* loss of one H from BHOC(CF3)(CHC(CF3)(O))* to form BOC(CF3)(CHC(CF3)(O))* and H* on iridium (100): rev-vdW-DF2 (remark: not checked against measurements) reaction energy for separately adsorbed reactants and products -0.85 eV
* Ti(N(CH3)2)4 adsorbed on Si-terminated C54-TiSi2(111) precovered with 13.2 H per nm², simulation cell of 1.82 nm² in the surface plane: rev-vdW-DF2 (remark: this method missed its lab check on clean surfaces; the surface itself rearranges; the layer rearranges into a lower form than its reference; the layer has a lower arrangement that the search missed; the search may have missed a lower arrangement of the layer; may include a further rebuilding of the surface) adsorption energy ΔE_ads (exothermic negative) -1.61 eV
* alpha-Al2O3, O vacancy neighboring a N atom occupying an O lattice site, μ_tot(q = +3) = 0 μB, μ_tot(q = +2) = 1 μB, q = +3 in a metastable atomic configuration: HSE06 ΔQ (+3/+2) 4.03 amu^½ Å, largest atom displacement on changing charge state, +3/+2 0.65 angstrom
* the third transition state in the aqueous cleavage of the Si-Si bond of SiF3-Si(OH)3 (a cluster model of silicon) by HF2⁻, 3 further explicit waters, etchant at 1 mol/L, associative path; at this point: Si-Si breaks: B3LYP-D4/C-PCM length of the Si–Si bond to the leaving group 3.663 angstrom, magnitude of the imaginary wavenumber 46 cm-1
* the reaction RuH2(PF3)4* → RuH(PF3)4* + H* on Al-terminated RuAl(100) precovered with 4.3 C2H5 per nm², 1.61 nm² cell: harmonic transition-state theory on rev-vdW-DF2 (remark: this method missed its lab check on clean surfaces' barriers; the program warned about an electronic state; may be too fast, as any rise to the separated fragments isn't counted) log10 of the reactive sticking coefficient at 300 °C, neglecting site blocking by the layer -12.0
* SiI2OC(CH3)(CHC(CH3)(O))* → acac* + SiI2* on Co/Si-terminated CoSi2(110), acac: acetylacetonate: optB88-vdW//rev-vdW-DF2 (remark: the same calculation in rev-vdW-DF2 missed its lab check) activation energy from the adsorbed reactant 0.41 eV
* monoclinic P21/c Hf0.5Zr0.5O2 (001) sandwiched between O-terminated IrO2(100) electrodes under short-circuit conditions, 8 cation planes thick, ordered alloy, clamped to the polar phase's lattice, twofold axis a along the polar phase's long axis, rutile IrO2 strained to fit the film, abrupt single-domain model: RPBE on r2SCAN+rVV10 geometries (remark: not checked against measurements; the reference film became distorted at an interface) excess energy over the otherwise identical capacitor with a polar film -30 meV per formula unit, combined interface and field term in the energy relative to the polar-film capacitor 0.42 J/m²
* quartz (SiO2) in P3_221, no. 154, O vacancy neighboring a F atom occupying an O lattice site, μ_tot(q = 0) = 1 μB, μ_tot(q = -1) = 0 μB, q = -1 in a metastable atomic configuration: DD-r2SCAN (remark: such values missed their lab check) Franck–Condon relaxation energy in charge state 0 after a vertical transition from charge state -1 1.46 eV, SHR in charge state 0, from the geometry of charge state -1 34, effective phonon energy at charge 0, 0/-1 configuration coordinate 36 meV, Franck–Condon relaxation energy in charge state -1 after a vertical transition from charge state 0 1.47 eV, SHR in charge state -1, from the geometry of charge state 0 32, effective phonon energy at charge -1, 0/-1 configuration coordinate 38 meV
* TS-2 of aqueous OH⁻ attack cleaving the Si–Si bond in Si(SiH3)2(OH)-SiH3, a silicon cluster model, no further explicit waters, etchant at 1 mol/L, associative path; at this point: Si-Si breaks: B3LYP-D4/C-PCM length of the Si–Si bond to the leaving group 2.721 angstrom, magnitude of the imaginary wavenumber 103 cm-1
* amorphous phase of In-Ga-Zn-O with 1:3:6 cation stoichiometry, O atom (bonded to 2 Ga and 2 Zn; 3.80 Å from the defect) at interstitial H (charge +1; as a hydroxyl; nearest metals Zn at 2.3 Å, Ga at 2.5 Å, Ga at 2.6 Å, Zn at 2.7 Å and Ga at 3.1 Å): r2SCAN (remark: not checked against measurements; a learned potential made the glass; without the cell's charged background, about 0.2 eV higher per unit of positive charge; with the core hole its sign may differ) initial-state O 1s core-level shift (CLS) from the mean O binding energy in the defect-free film 1.11 eV, initial-state chemical shift of the O 1s XPS binding energy from the same atom's defect-free value 0.27 eV
* SiC in P63mc, recoiling C atom, 4H polytype, on one of the polytype's inequivalent sites, bonded to 4 Si, 192-atom cell at 0 K, kicked about 3° off [10-10], 59° from pointing at a bonded neighbour, on a line that passes 0.7 Å from the Si atom 3.5 Å ahead: r2SCAN molecular dynamics (remark: not checked against measurements; from the kinematics of one head-on collision with a free atom) threshold Xe ion energy for any lasting displacement damage 101 eV, E_min of electrons to transfer Ed (any surviving defect) 149 keV
* N2H4 on I/Mo(321) at an I precoverage of 5.4 atoms/nm², simulation cell of 1.11 nm² in the surface plane: r2SCAN+rVV10//rev-vdW-DF2 (remark: the same calculation in rev-vdW-DF2 missed its lab check on clean surfaces) adsorption energy ΔE_ads (exothermic negative) -1.41 eV, shift in adsorption energy vs. the clean surface (positive if weaker) 0.65 eV
* amorphous phase of In-Ga-Zn-O with 1:3:2 cation stoichiometry, Zn atom (bonded to 5 O; 3.77 Å from the defect) at an O vacancy (charge +2; the missing O was bonded to 2 In, 1 Ga and 1 Zn; nearest metals Zn at 2.2 Å, In at 2.3 Å, In at 2.3 Å, Ga at 2.9 Å and Ga at 3.2 Å): LAK on r2SCAN geometries (remark: such values missed their lab check; a learned potential made the glass) ⁶⁷Zn NQCC (C_Q) 25.8 MHz
* post-reactive complex for Ta(CH3O)5 + Al(CH3)3 → Ta(CH3O)4(CH3) + Al(CH3O)(CH3)2 (ligand exchange, gas phase), singlet spin state: PW6B95-D3(BJ)//ωB97X-D3(BJ) (remark: not checked against measurements) H_rel (298 K, separated reactants as zero) -184.0 kJ mol⁻¹
* gaseous BBr3(NCMe), name: (acetonitrile)tribromoboron: binary-encounter-Bethe (BEB) theory on G0W0 levels//ωB97X-D3(BJ) (remark: not checked against measurements) total electron impact ionisation cross-section at 70 eV 22.1 Å², total electron impact ionisation cross-section at 100 eV 20.8 Å², total electron impact ionisation cross-section at 200 eV 15.7 Å², total electron impact ionisation cross-section at 500 eV 8.88 Å², total electron impact ionisation cross-section at 1000 eV 5.30 Å²
* Zr-doped PbTiO3 perovskite (4 Zr replacing Ti per 8 f.u.), single quasirandom supercell relaxed to zero stress, Cc, pseudocubic axes ordered a ≤ b ≤ c: PBEsol (remark: not checked against measurements; the cell is polar, so this may be a frozen ferroelectric's response; includes local shifts around the defects) ionic polarization calculated from formal charges 45.7 μC/cm2
* amorphous phase of In-Ga-Zn-O with 1:2:1 cation stoichiometry, Zn atom (bonded to 3 O and 1 H; to 4 O without the defect; 1.91 Å from the defect) at an O vacancy holding one H (charge -1; as H on metal; the missing O was bonded to 1 In, 1 Ga and 1 Zn; nearest metals In at 1.6 Å, Zn at 1.9 Å, Ga at 2.1 Å, Ga at 3.1 Å and Ga at 3.3 Å): HSE06 on r2SCAN geometries (remark: such values missed their lab check; a learned potential made the glass; it may ionize in a larger cell; metals trap two of the electrons, and in HSE06 such forms are almost never as stable as charge +1; includes a lasting rearrangement of the glass) ⁶⁷Zn NQCC (C_Q) 15.0 MHz
* SiO2 on 4H-SiC(1-100), Si atom (bonded to 1 H at 1.74 Å and 4 C at 1.89 to 1.95 Å; bonded to the added H; 4.7 Å into the 4H-SiC from the interface) at interstitial H (charge -1; 5.5 Å into the 4H-SiC from the interface) in a stack: PBEsol ΔSCF on HSE06 geometries (remark: atoms' shifts narrowly missed their lab check; one small model of the interface; the frozen core made Si's shifts 12% too large in test molecules) Si 2p CLS vs. the mean BE inside defect-free 4H-SiC -0.63 eV, initial-state contribution to the Si 2p core-level shift relative to the mean line position inside defect-free 4H-SiC -0.59 eV, total minus initial-state Si 2p core-level shift, both referenced to the mean line inside defect-free 4H-SiC -0.04 eV
* GaAs, Ga vacancy neighboring a Si atom occupying an As lattice site, total magnetization (μB): 0 for q = 0, 1 for q = -1: r2SCAN (remark: it has rearranged away from the named sites; the same atoms are lower as another defect; one charge is never the lowest (negative U); one vibration describes it poorly; from an extrapolated curve; such barriers missed their lab check, and real ones can be far lower) Marcus barrier for electron capture in charge state 0 0.01 eV, Marcus barrier height for hole trapping at the defect with charge -1 0.04 eV
* gaseous SiMeBr, name: bromo(methyl)silicon: G0W0@ωB97X-D3(BJ)//ωB97X-D3(BJ) (remark: not checked against measurements) BE of occupied level 6 (levels counted from the highest, degeneracies grouped) 22.8 eV, BE of occupied level 7 (levels counted from the highest, degeneracies grouped) 24.1 eV
* a-In-Ga-O (cation ratio In:Ga = 1:2), O atom (bonded to 1 In and 2 Ga; 3.00 Å from the defect) at an O vacancy (charge 0; the missing O was bonded to 2 In and 1 Ga; nearest metals In at 1.8 Å, Ga at 1.8 Å, In at 2.5 Å, Ga at 3.6 Å and Ga at 3.6 Å): r2SCAN (remark: such values missed their lab check; a learned potential made the glass) ¹⁷O C_Q 6.32 MHz, EFG tensor asymmetry 0.40
* amorphous phase of In-Ga-Zn-O with 2:3:1 cation stoichiometry, O atom (bonded to 2 In and 1 Ga; 2.94 Å from the defect) at an O vacancy holding one H (charge -1; as H on metal; the missing O was bonded to 1 In and 2 Ga; nearest metals Ga at 1.7 Å, In at 1.8 Å, Ga at 2.1 Å, Ga at 3.0 Å and Ga at 3.5 Å): LAK on r2SCAN geometries (remark: such values missed their lab check; a learned potential made the glass; the structure isn't a minimum in HSE06; metals trap two of the electrons, and in HSE06 such forms are almost never as stable as charge +1; includes a lasting rearrangement of the glass) ¹⁷O C_Q 5.19 MHz
* MoP in P-6m2, no. 187, free-standing 0.84 nm thick (10-10) film, asymmetric slab of 6 atomic layers, ordered O adlayer of 9.7 atoms/nm² on the P-terminated top surface, T = 300 K, transport along [0001]: RPBE on rescaled r2SCAN geometries (remark: not checked against measurements; very sensitive to the Fermi level) ballistic conductance divided by width (Gb/W) 4.07 G₀/nm, area-normalized ballistic conductance 0.373 ×10¹⁵ S/m², ballistic conductance per area normalized to the bulk value 0.506, conductivity ratio σ/σ_bulk assuming equal, constant relaxation times 0.227, G_bal/G_bal,clean along the same crystal direction 0.493
* AlAs in F-43m, no. 216, recoiling As atom, PKA coordinated by 4 Al, 144-atom supercell, 0 K, recoil direction [-0.2 -1 -0.57], 29° from the direction to a bonded neighbor, impact parameter 1.2 Å with the Al atom 2.1 Å ahead: r2SCAN molecular dynamics (remark: not checked against measurements) Ed (any lasting lattice damage) 28.4 eV, displacement threshold energy Ed for creating a Frenkel pair of any atom 28.4 eV
* a-In-Ga-O (cation ratio In:Ga = 1:1), O atom (bonded to 3 Ga; 3.01 Å from the defect) at an O vacancy (charge 0; the missing O was bonded to 1 In and 2 Ga; nearest metals Ga at 1.5 Å, In at 1.6 Å, Ga at 2.6 Å, Ga at 3.3 Å and In at 3.4 Å): r2SCAN (remark: not checked against measurements; a learned potential made the glass; with the core hole its sign may differ) initial-state O 1s core-level shift (CLS) from the mean O binding energy in the defect-free film 0.39 eV, initial-state chemical shift of the O 1s XPS binding energy from the same atom's defect-free value 0.19 eV
* amorphous InGaZnO4 of low density (5.24 g/cm³), O atom (bonded to 2 In, 1 Ga and 1 Zn; 2.67 Å from the defect) at an O vacancy with one H 2.6 Å away (charge -1; as H on metal; the missing O was bonded to 2 In and 2 Zn; the metals nearest to the vacant site are In at 1.6 Å, In at 2.0 Å, Zn at 2.2 Å, Zn at 2.3 Å and Ga at 3.4 Å): HSE06 on r2SCAN geometries (remark: such values missed their lab check; a learned potential made the glass; metals trap two of the electrons, and in HSE06 such forms are almost never as stable as charge +1) ¹⁷O C_Q 2.99 MHz
* antipolar orthorhombic (Pbca) Hf0.5Zr0.5O2 with uncompensated vacancies on 1.56% of the O sites, clamped to the polar phase's (001) plane at +2% biaxial strain, in its own lowest orientation, one quasi-random Hf16Zr16O63 cell: HSE06 on r2SCAN+rVV10 geometries (remark: not checked against measurements) theoretical Eg (counting any defect levels) 2.31 eV
* HfO2, recoiling Hf atom, monoclinic P2_1/c baddeleyite structure with a < b < c and β = 99°, CN = 7 (O), 192-atom cell, 0 K, knock-on direction [-0.66 0.46 -1], 10° off aiming at a bonded neighbour, line of flight 0.4 Å from the O atom 2.2 Å in front: r2SCAN molecular dynamics max. KE of any other atom (E_PKA = 42.8 eV) 7.3 eV, max. KE of any other atom (E_PKA = 51.4 eV) 9.2 eV, max. KE of any other atom (E_PKA = 56.3 eV) 10.3 eV, max. KE of any other atom (E_PKA = 61.6 eV) 11.5 eV
* Si_Al defect near the interface between amorphous Al2O3 and the amorphous SiO2 beneath it, d = 1.7 Å from interface 2 into a-Al2O3, local coordination 4 × O: HSE06 (remark: one site in one model; a metastable level; includes a wider rearrangement of the stack; not converged with the cell's size; an unsure charge correction; this method missed its lab check; includes rebonding) Franck–Condon (vertical) transition level from charge 0 to -1, above Ev of a-Al2O3 5.72 eV, relaxation energy after the vertical transition from charge 0 to -1 2.11 eV, Franck–Condon (vertical) transition level from charge -1 to 0, above Ev of a-Al2O3 0.75 eV, relaxation energy after the vertical transition from charge -1 to 0 2.86 eV, ΔQ (0/-1) 18.7 amu^½ Å
* HfZrO4 in Pc, no. 7, Sc atom occupying a Hf lattice site neighboring a N atom occupying an O lattice site, polar orthorhombic phase, Hf and Zr in alternate (001) planes, charge +1, spin 1/2, on the O site with 2 Hf and 1 Zr at a mean 2.11 Å, about C1 symmetry, nucleus: Zr with 7 O at 2.04 to 2.44 Å, 3.25 Å from the atom with the most spin: r2SCAN on HSE06 geometries (remark: the isotropic part is numerically unsure by about 3 MHz; the isotropic part lacks core polarization; in a test radical the isotropic part was over 25% off the all-electron value) isotropic ⁹¹Zr HFCC -13.1 MHz
* bare Ru(0001), band of the Ru-C stretch of C bonded to O and Ru (one mode per cell) at the reacting site after the step CoCp(CO)2 → Co(C5H5)(CO)* + CO*, 1.0 nm² cell: r2SCAN+rVV10 (remark: not checked against measurements; the product may have lower forms) IIR per cell (E ⊥ surface) 1.7 km/mol
* rock-salt MgO with 2 Al in place of Mg and 2 N in place of O in a 16 f.u. cell, lowest arrangement found, stress-free, space group Fmmm, pseudocubic axes a ≤ b ≤ c: PBEsol (remark: the same calculation in PBEsol on the r2SCAN+rVV10 structure missed its lab check) a-axis high-frequency permittivity ε∞ 3.44, ε∞ along b 3.44, optical-frequency dielectric constant for E ∥ c 3.41